formula & space group & case & functional & remark & result \\
\hline
W(NtBu)2(NMe2)2 adsorbed on Ge(100)-(2×1), with one OH and one H on each dimer, and every OH on the same side of the row & - & intact molecule, surface coverage 0.39 nm^-2 & r²SCAN+rVV10 & not checked against measurements & electronic adsorption energy ΔE_ads, exothermic negative -0.94 eV \\
cubic BN (F-43m) with C at 6.25% of the N positions and a dopant density of 5.3 × 10²¹ /cm³ & - & periodic dopants in charge state q = 0, undoped lattice parameters from r2SCAN, w/o SOC & HSE06 on r²SCAN geometries & not checked against measurements; the mass is rough, as the band is strongly mixed & doped-to-undoped band velocity ratio at the Fermi surface, corrected for supercell band folding 1 \\
amorphous SiO2 with 4.1 OH groups/nm² & - & C atom (in C11H24N3Zr; bonded to 3 H and N; C-N 1.44 Å; one of 2 alike) of reacted ZrCp(NMe2)3 (turned into C11H24N3Zr (with H from the slab, on O)), at a coverage of 0.69/nm² & HSE06 ΔSCF on r²SCAN+rVV10 geometries & not checked against measurements; one small patch, and a learned potential made the glass; the surface is metastable, as it has a lower form; other products may be lower & ΔEB(C 1s) vs. gas-phase CpZr[N(CH3)2]3 (C bonded to 3 H and N) -0.40 eV \\
elementary step cyclo[CCHCHCHCHCH]* → cyclo[CCCHCHCHCH]* + H* on the Rh(100) surface & - & - & rev-vdW-DF2 & not checked against measurements & ΔE_rxn (species adsorbed separately) -0.05 eV \\
SiO2-on-Si3N4 structure & - & O atom (bonded to 1 Si at 1.62 Å and 1 As at 1.90 Å with an angle of 119°; bonded to the added As; 0.8 Å into the amorphous Si3N4 from the interface) at a Si dangling bond (backed by two N and one O) with As in place of the Si (charge -2; at the interface) in a stack & HSE06 ΔSCF & atoms' shifts narrowly missed their lab check; one small model of the interface & O 1s binding energy shift with respect to the same atom without the defect -2.64 eV \\
ordered Hf0.5Zr0.5O2 & Pc, no. 7 & point defect Ti_Hf, M_tot = 1 μ_B at q = +1, M_tot = 0 μ_B at q = 0 & HSE06 & the same atoms are lower as another defect; the host also self-traps holes; from an extrapolated curve; such barriers missed their lab check, and real ones can be far lower & classical hole capture barrier at charge 0 from the configuration coordinate diagram 0.09 eV; nonradiative hole capture barrier in the Marcus approximation, charge state 0 before capture 0.11 eV \\
an O vacancy with added F near the interface of amorphous HfO2 on monolayer WS2 & - & 1.1 Å into the amorphous HfO2 from interface 1 & HISS & one site in one model; the defect moves or rebonds away from this site; a lower structure may be missing; not checked against measurements & ΔE of passivation with a F2 molecular reference at EF = E_midgap(1L WS2), negative = exothermic -3.95 eV; passivation reaction energy (negative if exothermic) from HF, releasing 1/2 H2 (Fermi level at mid-gap of monolayer WS2) -0.91 eV \\
β-Si3N4 & - & point defect Cd_Si, charge 0, spin 1, about Cs symmetry, nucleus: N with 3 Si at 1.72 to 1.73 Å, 4.8 Å from the atom with the most spin, mean of 2 alike & HSE06 & - & ¹⁴N Fermi contact hyperfine constant 1.72 MHz; ¹⁴N anisotropic hyperfine constant b (A∥ = a + 2b) 1.65 MHz; e²Qq/h (¹⁴N) -2.08 MHz; asymmetry parameter η 0.10; local spin population from Voronoi analysis 0.056 electrons; PAW-sphere s spin population of the atom 0.002 electrons \\
diamond cubic Si & - & F_i–As_Si complex, M_tot = 0 μ_B at q = +2, M_tot = 1 μ_B at q = +1 & HISS & one charge is never the lowest (negative U); the pair isn't bound at some charges; such values missed their lab check & emission linewidth at 0 K for electron capture by the +2 charge state 0.09 eV; emission FWHM at 0 K for hole capture in charge state +1 0.23 eV \\
the transition state in the aqueous cleavage of the Ga-O bond of GaCl2(H2O)-OGa(OH)2(H2O) (a cluster model of Ga2O3) by acid hydrolysis with H3O⁺ & - & 3 further explicit waters, etchant at 1 mol/L, hydrolysis; at this point: Ga-O breaks & ωB97M-V/SMD//B3LYP-D4 & - & Wiberg index of the scissile Ga–O bond to the leaving group 0.06; IAO partial charge of the central Ga 1.06 e; IAO charge on the leaving O -0.85 e \\
InGaZnO4 with an amorphous structure & - & reaction Ga-O + CH3OH → Ga-OCH3 + H-O of one molecule with one Ga-O bond, one site selected for a low-lying product, d(Ga–O) = 1.84 Å, attacked Ga with 4 O neighbors, leaving O with 2 Ga and 1 Zn, ∠ at O = 111° and 123° from this bond & transition-state theory on r²SCAN+rVV10 & not checked against measurements; a learned potential made the glass; other bonds change too; includes the molecule's move from another atom, where it may react more easily; rough, as the saddle's unstable mode wasn't resolved; no tunnelling or back reaction & log10 of the pre-exponential factor in s⁻¹ at 25 °C, including the zero-point contribution 13.6; log10 of the pre-exponential factor in s⁻¹ at 400 °C, including the zero-point contribution 13.3; log10 of the pre-exponential factor in s⁻¹ at 900 °C, including the zero-point contribution 13.2 \\
the reactant complex of the gas-phase ligand exchange NiHCl + SiH4 → NiH2 + SiH3Cl & - & triplet & ωB97X-D3(BJ) & - & net spin population (α − β) on the first reactant moiety 1.86 \\
reaction Al(C2H5)2(EtCp)* → Al(C2H5)(EtCp)* + C2H5* on Al/Ru-terminated RuAl(110) & - & - & r²SCAN+rVV10//rev-vdW-DF2 & the same calculation in rev-vdW-DF2 missed its lab check; the slab's lower magnetic state isn't used & transition-state energy relative to the gas-phase reactant -3.49 eV \\
Al(CH3)3 adsorbed on Al-terminated γ-TiAl(110) precovered with 17.5 Al per nm² & - & in-plane cell area 1.37 nm² & optB88-vdW//rev-vdW-DF2 & the same calculation in rev-vdW-DF2 missed its lab check on clean surfaces; an adsorbed state may be short-lived & adsorbate binding energy (negative = attractive) -0.89 eV; change in adsorbate binding energy from the clean surface (positive = weakened, negative = strengthened) 0.05 eV \\
ZrF4 bulk & C2/c & etch reaction ZrF4(s) + 2 CH3COOH(g) → ZrF2(CH3COO)2(g) + 2 HF(g) & HSE06-D3(BJ)//r²SCAN+rVV10 & only r2SCAN+rVV10 has a lab check's verdict & overall ΔE per removed atom 2.50 eV \\
atomic hydrogen adsorbed on the Mo(321) surface with 2.4 preadsorbed acetylacetonate ligands per nm² & - & 1.67 nm² cell, acac: acetylacetonate & r²SCAN+rVV10//rev-vdW-DF2 & the same calculation in rev-vdW-DF2 missed its lab check on clean surfaces & H2(g)-referenced formation energy -0.90 eV \\
amorphous In-Zn-O with In:Zn = 2:1 & - & O atom (bonded to 2 In and 2 Zn; 3.45 Å from the defect) at an O vacancy holding one H (charge +1; as H on metal; the missing O was bonded to 2 In and 1 Zn; nearest metals Zn at 1.8 Å, In at 2.1 Å, In at 2.6 Å, In at 3.7 Å and Zn at 3.8 Å) & HSE06 on r²SCAN geometries & such values missed their lab check; a learned potential made the glass; includes a lasting rearrangement of the glass; the sign means little, as η is near 1 & ¹⁷O quadrupole coupling constant (C_Q) -2.79 MHz \\
electron-impact cracking of SeH(NiPr2) gas to Se(NiPr2)⁺ + H + 2e⁻ & - & - & B2GP-PLYP-D3(BJ)//ωB97X-D3(BJ) & not checked against measurements & minimum energy thermochemically required for the reaction at 0 K 9.68 eV \\
transition state of the gas-phase ligand exchange SiH2Br2 + SiH4 → SiH3Br + SiH3Br & - & on the singlet potential energy surface & ωB97X-D3(BJ) & - & bond-breaking Si···Br distance 2.58 Å; MBO(Si–Br) for the breaking bond 0.57; bond-breaking Si···H distance 1.64 Å; MBO(Si–H) for the breaking bond 0.43; d(Si–H) of the forming bond 1.58 Å; Mayer bond order of the forming Si-H bond 0.49 \\
NbSi2 & P6_222, no. 180 & free-standing [10-10] NW (diameter 0.82 nm), Nb10Si20 per period, 30 atoms in total & RPBE on rescaled r²SCAN geometries & not checked against measurements & energy per atom relative to the bulk crystal at 0 K 0.803 eV atom⁻¹; energy relative to bulk, normalised to the nominal surface area (T = 0 K) 1.77 J/m2 \\
Pca2₁ ZrO2 & - & (101) film at -1% in-plane biaxial strain, single-domain switching, cross-plane oxygen motion through Pbcm & PBEsol & the same calculation in r2SCAN+rVV10 missed its lab check; real films switch at far lower fields & homogeneous-switching coercive field from the path's steepest slope, forward 13.8 MV/cm; theoretical intrinsic coercivity from the steepest slope of the polarization-reversal path, backward 13.9 MV/cm \\
the aqueous cleavage of the Si-N bond of Si(CH2SiH3)(OH)2-NHSiH3 (a cluster model of SiCN) by HF with H3PO4 & - & 3 further explicit waters, etchant at 1 mol/L, its parts already together, associative path & r²SCAN-D4/SMD//B3LYP-D4 & this method missed its lab check; ωB97M-V's Si-N barriers are far below those from measured etch rates & effective activation Gibbs energy at 25 °C (maximum rise above the lowest preceding minimum, reactants included) 38.8 kJ/mol; log10(k_Eyring/s⁻¹) per bond at 25 °C with 1 mol/L pre-associated etchant 6.0 \\
monoclinic HfO2 & P21/c & Nb on Hf's site next to Si on Hf's site, charge -2, spin 1/2, about C1 symmetry, nucleus: O with 1 Si at 1.68 Å and 2 Hf at 2.11 to 2.19 Å, 4.43 Å from the atom with the most spin & r²SCAN on HSE06 geometries & may be spin-contaminated; in a test radical the isotropic part was over 25% off the all-electron value & Fermi contact hyperfine coupling a_iso of ¹⁷O 63.8 MHz; A_dip(¹⁷O) (A∥ = A_iso + 2A_dip) 8.50 MHz \\
Si-Si bond breaking by HF in the presence of H3O⁺ in water for silicon modeled as a Si(SiH3)2F-SiH3 cluster & - & 1 M pre-complexed etchant, +3 explicit H2O, associative route & ωB97M-V/SMD//B3LYP-D4 & this method missed its lab check; the change with temperature is unreliable & effective activation Gibbs energy at 80 °C (maximum rise above the lowest preceding minimum, reactants included) 137.0 kJ/mol; log10(k_Eyring/s⁻¹) per bond at 80 °C with 1 mol/L pre-associated etchant -7.4 \\